Computed values

| Formula | Space group | Case | Method | Remark | Result |
|---|---|---|---|---|---|
| KMnFeAs2 | Cmme | (110) surface, 7.3 Å film | DFT-PBEsol | - | mean nearest-neighbor separation 2.499 Å; slab thickness between the outermost nuclei 6.509 Å; min. internuclear distance 2.244 Å |
| ordered Mg0.25Cd0.25Zn0.5O | Amm2, No. 38 | (010)-oriented surface, 11.8-Å-thick slab | DFT-r2SCAN | - | mean nearest-neighbor separation 1.946 Å; slab thickness between the outermost nuclei 10.66 Å; min. internuclear distance 1.885 Å |
| Co-Cu-Al compound CoCuAl | I4mm, No. 107 | (100)-oriented surface, 7.2-Å-thick slab | DFT-PBE | - | mean nearest-neighbor separation 2.444 Å; slab thickness between the outermost nuclei 5.926 Å; min. internuclear distance 2.426 Å |
| HfTiNbN3 | I4mm | (110) surface, 4.4 Å film | DFT-PBEsol | - | mean nearest-neighbor separation 2.107 Å; slab thickness between the outermost nuclei 2.445 Å; min. internuclear distance 2.091 Å |
| Ni-Pd compound NiPd | P-3m1, No. 164 | (10-10)-oriented surface, 7.0-Å-thick slab | DFT-PBE | - | mean nearest-neighbor separation 2.490 Å; slab thickness between the outermost nuclei 5.499 Å; min. internuclear distance 2.394 Å |
| InGa2Se2S | Cm, No. 8 | freestanding sheet, 1L | PBE+D3(BJ) | - | mean nearest-neighbor separation 2.443 Å; out-of-plane distance between the outermost atoms 5.250 Å; a 3.795 Å; b-axis length 19.73 Å |
| VSiC2 | R3m, No. 160 | (11-20)-oriented surface, 4.6-Å-thick slab | DFT-PBEsol | - | mean nearest-neighbor separation 1.837 Å; slab thickness between the outermost nuclei 3.173 Å; min. internuclear distance 1.801 Å |
| W2MoS4Se2 | Cm, No. 8 | freestanding sheet, 1L | PBE+D3(BJ) | - | mean nearest-neighbor separation 2.433 Å; out-of-plane distance between the outermost atoms 3.320 Å; a 3.197 Å; b-axis length 16.61 Å |
| V-Fe-Pd compound V2FePd | P4/mmm, No. 123 | (110)-oriented surface, 5.7-Å-thick slab | DFT-PBE | doubtful | mean nearest-neighbor separation 2.447 Å; slab thickness between the outermost nuclei 3.920 Å; min. internuclear distance 2.320 Å |
| Au3In | Pmmn | (100) surface, 9.6 Å film | DFT-PBE | - | mean nearest-neighbor separation 2.970 Å; slab thickness between the outermost nuclei 7.694 Å; min. internuclear distance 2.956 Å |
| Cs4PdNiSb4 (cesium palladium nickel antimonide) | C2/m, No. 12 | (010)-oriented surface, 11.3-Å-thick slab | DFT-PBEsol | - | mean nearest-neighbor separation 2.932 Å; min. internuclear distance 2.501 Å |
| Ag | - | (10-10)-oriented slab, ~10 Å thick, outermost Ag replaced by Au | DFT-PBEsol | - | mean nearest-neighbor separation 2.816 Å; out-of-plane distance between the outermost atoms 8.029 Å; nearest-neighbour separation between a substitutional atom and the host film 2.805 Å |